Simulation summary

tetragonal B$_5$N$_4$P (I-4) by HSE06 → calculated direct band gap 4.853 eV
WCrMn4 (F-43m), Cu substituting for Cr, 1 in 4 by MACE-MPA-0 (machine-learned potential) → substitution energy E$_{sub}$ 0.84 eV
Sr2CoO2Cl2 (I4/mmm), Cu substituting for Co, 1 in 5 by GGA-PBEsol (remark: doubtful: two programs disagree under PBEsol) → electronic density of states near the Fermi level (within about 0.4 eV) 0.354 states/eV per atom
cubic ScTiIrCo (F-43m), Nb on the Ti site ($\mathrm{Nb_{Ti}}$), sublattice concentration 1/8 by r²SCAN → substitution energy E$_{sub}$ 0.85 eV
orthorhombic W$_3$B (Cmcm), (010)-oriented surface, 13.8 Å thick by OFR2 → E$_{vac}$ − E$_F$ 4.98 eV
tetragonal MgZr (P4/nmm) by HSE06 → electronic density of states near the Fermi level (within about 0.2 eV) 0.502 states/eV per atom, average electron speed at the Fermi level 4.981 10⁵ m/s
monoclinic Y$_4$BiAs$_2$Se (P2/m), neutral Y-on-Bi antisite ($\mathrm{Y_{Bi}}$), 32-atom supercell by r²SCAN → electronic density of states near the Fermi level (within about 0.4 eV) 0.486 states/eV per atom
CaPdZn11 (P-1), Ag substituting for Zn (next to 1 Ca, 1 Pd and 12 Zn), 1 in 22 by GGA-PBEsol → electronic density of states near the Fermi level (within about 0.4 eV) 0.331 states/eV per atom
rhombohedral CdGaAsS (R3m) by HSE06 → cell volume per atom 24.1 A^3/atom
Ir6CrTi (P4/mmm, No. 123) by GGA-PBEsol → lattice parameter along the a axis 5.383 Å, lattice parameter c 3.798 Å
rhombohedral Ba$_2$Pd$_6$GaAs (R-3m), (10-10)-oriented surface, 7.6 Å thick by GGA-PBEsol → E$_{vac}$ − E$_F$ 3.39 eV
orthorhombic La$_5$Co$_2$Te (Fmmm), Ni on the Co site ($\mathrm{Ni_{Co}}$), sublattice concentration 1/8 by mBEEF → electronic density of states near the Fermi level (within about 0.4 eV) 0.918 states/eV per atom
TaTe2H (R3m), neutral H interstitial, 28-atom cell by HSE06+D3(BJ) → calculated widest gap in the density of states around E$_F$ 1.469 eV, calculated HOMO-LUMO energy gap ΔE$_{HL}$ 0.000 eV
chalcopyrite copper indium sulfide, Cr on the In site ($\mathrm{Cr_{In}}$), sublattice concentration 1/8 by GGA-PBEsol → substitution energy E$_{sub}$ 0.74 eV
rhombohedral MgCdTe$_2$ (R3m), (11-20)-oriented surface, 11.4 Å thick by LDA → IP 5.62 eV
rhombohedral OsTlCl$_6$ (R-3m), neutral Cl-on-Os antisite ($\mathrm{Cl_{Os}}$), 32-atom simulation cell, with respect to the elemental phases by r²SCAN → E$_{form}$ 6.67 eV
trigonal Y$_4$Ag$_4$TeSe$_7$ (P3m1) by MACE-MPA-0 (machine-learned potential) (remark: doubtful: the cell and its end members may not have kept one structure) → formation energy referenced to the P-3m1 phases of YAgSe$_2$ and YAgTe$_2$ 4.645 meV atom⁻¹
spinel magnesium orthosilicate, As on the Si site ($\mathrm{As_{Si}}$), sublattice concentration 1/8 by CAM-B3LYP (remark: doubtful) → calculated widest gap in the density of states around E$_F$ 4.670 eV; vs experimental value: undoped Mg2SiO4 (forsterite, olivine, Pnma): band gap 8.8 eV (approximate)
rhombohedral Ti$_7$Al$_6$ (R-3m), neutral vacancy on the Ti sublattice ($\mathrm{V_{Ti}}$) (16-fold site), Ti-rich case, periodic cell with 52 atoms by LDA (remark: doubtful: it includes the strain energy of another functional's geometry) → E$_{form}$ 2.93 eV
rhombohedral CaGaBSnO$_6$ (R3) by GGA-PBEsol → modulus of rigidity (Hill average) 46.59 GPa, E$_{Hill}$ 122.1 GPa, max. Γ phonon freq. (computed cell) 1111 cm⁻¹, Poisson's ratio (Hill) 0.310, speed of sound (longitudinal, polycrystalline) 6.041 km s⁻¹, polycrystalline shear wave velocity 3.170 km s⁻¹
Au4Cu3 (I4/mmm), (100) surface, 5.8 Å film by HSE06 → calculated energy gap 0.00 eV
monoclinic Cu$_3$Si (tricopper silicide) (C2/m) by rev-vdW-DF2 → electronic density of states near the Fermi level (within about 0.4 eV) 0.304 states/eV per atom
orthorhombic FeCo$_3$Pd$_3$ (Imm2), (010)-oriented surface, 7.1 Å thick by r²SCAN → net magnetization 1.45 μB/atom
FrLi$_2$As, (010)-oriented film, ~14 Å thick, indexed on the ordered crystal's axes by HSE06 → IP 2.98 eV
Ga2InAlO6 (No. 144) by HSEsol → median ħω of optical transitions 11.55 eV
monoclinic Zn$_6$S$_2$SeTe$_3$ (Cm) by HSE06 → cell volume per atom 24.8 A^3/atom
Sc3MnS4 (Pm-3m) by r²SCAN → electronic density of states near the Fermi level (within about 0.4 eV) 0.430 states/eV per atom, DOS spin polarization near E$_F$ -31.01 %, modulus of rigidity (Hill average) 56.66 GPa, E$_{Hill}$ 143.2 GPa, largest local magnetic moment (spin contribution) 4.219 μB, Poisson's ratio (Hill) 0.264
Ta2W3Si10 (C2/m), (100) surface, 12.5 Å film by mTASK → E$_{vac}$ − E$_F$ 4.19 eV
monoclinic PdGeS$_2$Se (C2/m) by rev-vdW-DF2 → cell volume per atom 22.5 A^3/atom
tetragonal MgSc$_3$Ir$_2$ (P4/mmm), (110)-oriented surface, 4.4 Å thick by HSEsol+SOC (remark: doubtful: it includes the strain energy of another functional's geometry) → surface energy 1.52 J/m²
fluorite protactinium dioxide by HISS → electronic density of states near the Fermi level (within about 0.2 eV) 0.501 states/eV per atom, average electron speed at the Fermi level 3.486 10⁵ m/s
rhombohedral Sr$_2$LaSc$_3$Sn$_2$O$_{12}$ (R3) by r²SCAN → cell volume per atom 13.2 A^3/atom